Simulation summary

| crystal | space group | system | method | remark | result |
|---|---|---|---|---|---|
| CO adlayer on the Pt(111) surface | - | 1.29 nm² cell | optB88-vdW//rev-vdW-DF2 | - | mean adsorption energy per adsorbate at 0.8 per nm² (negative values mean binding) -1.82 eV; mean adsorption energy per adsorbate at 2.3 per nm² (negative values mean binding) -1.75 eV; mean adsorption energy per adsorbate at 4.7 per nm² (negative values mean binding) -1.72 eV; mean adsorption energy per adsorbate at 7.0 per nm² (negative values mean binding) -1.68 eV; mean adsorption energy per adsorbate at 9.3 per nm² (negative values mean binding) -1.58 eV; mean adsorption energy per adsorbate at 11.7 per nm² (negative values mean binding) -1.36 eV |
| a-SiO2 with a surface OH coverage of 4.1 per nm² | - | reaction O-[C6H15Si]* + Hf(NMe2)4 → O-Hf(NMe2)3* + [C6H15Si]NMe2 (Hf(NMe2)4 = tetrakis(dimethylamido)hafnium) at a full inhibitor layer of butyl(dimethylamino)dimethylsilane (bound by SiMe2(nBu)(NMe2) + H* → SiC6H15* + C2H7N; 2.1 per nm²), 1.45 nm² cell | r²SCAN+rVV10 | not checked against measurements; one patch of a glass that a learned potential made; the separated products may be too high; the slab has a lower form | overall energy change of reaction from isolated reactants to isolated products 0.36 eV |
| reaction Rh(cod)(Cp)* → Rh(cyclo[CH2CH2CHCHCH2CHCHCH])(Cp)* + H* on Rh(111) precovered with 5.1 O per nm² | - | 1.57 nm² cell, cod: 1,5-cyclooctadiene | harmonic transition-state theory on rev-vdW-DF2 | this method missed its lab check on clean surfaces' barriers; may be too fast, as any rise to the separated fragments isn't counted | log10 kf(200 °C) in s⁻¹ 7.2; log10 kf(300 °C) in s⁻¹ 8.4; log10 kf(400 °C) in s⁻¹ 9.2 |
| 3C-carborundum | F-43m, No. 216 | Zr at the C position (Zr_C), neutral, Zr relaxed off the site, like an interstitial beside a vacancy | PBEsol (partly with r²SCAN force constants) + T-matrix and Boltzmann transport | the same calculation in r2SCAN missed its lab check; may not be converged in the phonon mesh; from a small supercell, whose images affect the defect strongly | lattice thermal conductivity at 300 K for a defect concentration of 1 × 10¹⁷ cm⁻³ 479 W/m·K; κph (T = 300 K, n_def = 1 × 10¹⁸ cm⁻³) 448 W/m·K; phononic thermal conductivity at 300 K with 1 × 10¹⁹ defects per cubic centimetre 318 W/m·K; κL at 300 K with 1 × 10²⁰ defects/cm³ 129 W/m·K |
| low-density non-crystalline InGaZnO4 (mass density 5.24 g/cm³) | - | In atom (bonded to 5 O; 2.71 Å from the defect) at interstitial H (charge -1; as a hydroxyl; nearest metals Zn at 2.5 Å, In at 2.7 Å, In at 2.7 Å, Zn at 3.1 Å and In at 3.3 Å) | r2SCAN | such values missed their lab check, which had only other elements; a learned potential made the glass; it may ionize in a larger cell; metals trap two of the electrons, and in HSE06 such forms are almost never as stable as charge +1; includes a lasting rearrangement of the glass; the sign means little, as η is near 1 | ¹¹⁵In nuclear quadrupole coupling constant (C_Q) -243 MHz; quadrupolar asymmetry 0.95 |
| C | Fd-3m | Ru on C's site, neutral | PBEsol | from a small supercell, whose images affect the defect strongly | Ru–C interatomic distance (4 closest C neighbours) 1.81 angstrom; Ru–C bond-stretching stiffness for each of the 4 C atoms closest to Ru 31.0 eV/Å² |
| loss of one Cl from SiCl2OC(CH3)(CHC(CH3)(O))* to form SiClOC(CH3)(CHC(CH3)(O))* and Cl* on Si-terminated CoSi2(111) | - | - | harmonic transition-state theory on rev-vdW-DF2 | this method missed its lab check on barriers | log10 kf(200 °C) in s⁻¹ 10.7; log10 kf(300 °C) in s⁻¹ 11.1; log10 kf(400 °C) in s⁻¹ 11.3; log10 of the site-normalized backward rate constant in s⁻¹ at unit coverages, 300 °C 11.9 |
| bare Ru(0001) surface | - | bis(ethylcyclopentadienyl)ruthenium adsorbed on a full inhibitor layer of 1,3-dimethylimidazol-2-ylidene (bound by IMe → C5H7N2* + ½ H2; 3.8 per nm²), less one molecule per cell,, 1.57 nm² cell, gas at 10 Pa | transition-state theory on rev-vdW-DF2//r²SCAN+rVV10 | not checked against measurements; with estimated vibrations | log10 θ_mol,eq (fractional, non-reactive) at 250 °C -7.0 |
| acid dissociation [TaCl2(OH)3(H2O)] ⇌ [TaCl2(OH)4]⁻ + H⁺ in water | - | - | LC-ωPBE-D3(BJ)/SMD//B3LYP-D4 with no outer waters and a literature proton hydration energy | the same calculation in ωB97M-V/SMD missed its lab check; the method's mean absolute error on like measurements is 4.1 log units | pKa (25 °C) 1.6 |
| pristine Cu(111) | - | Cl atom (bonded to Zn, and to Cu of the surface; one of 2 alike) of intact adsorbed ZnCl2, coverage 1.14 per nm² | r²SCAN ΔSCF on r²SCAN+rVV10 geometries | not checked against measurements; at best metastable, as a reacted form is lower | BE(Cl 2p3/2) + Φ(adsorbate-free surface) − BE(Cl 2p3/2, Cl bonded to Zn in ZnCl2 gas) -3.25 eV; initial-state part of BE(Cl 2p3/2) + Φ(adsorbate-free surface) − BE(2p3/2 of Zn-bonded Cl in ZnCl2 gas) -0.13 eV; final-state term of ΔBE(Cl 2p3/2) vs. Cl bonded to Zn in gas-phase ZnCl2, after adding the work function Φ of the adsorbate-free surface -3.12 eV |
| the reaction SiF4* → SiF3* + F* on Si-terminated tetragonal WSi2(112) | - | - | harmonic transition-state theory on r²SCAN+rVV10//rev-vdW-DF2 | the same calculation in rev-vdW-DF2 missed its lab check on barriers; DFT didn't follow the whole path | log10 kf(200 °C) in s⁻¹ 1.4; log10 kf(300 °C) in s⁻¹ 3.1; log10 kf(400 °C) in s⁻¹ 4.3; log10 of the site-normalized backward rate constant in s⁻¹ at unit coverages, 300 °C -6.3; log10 of the probability of reaction per surface impingement from the gas at 300 °C -9.7 |
| GaN(10-10) with one NH2 on each top Ga and one H on each top N, with adsorbed HF | - | coverage 1.01 per nm², reacted: split into F (unbound) and H (on N), 1 F-H bond opened | r²SCAN+rVV10 | not checked against measurements; other products may be lower | ΔE_ads, reactive, from the gas phase (exothermic < 0) -1.16 eV |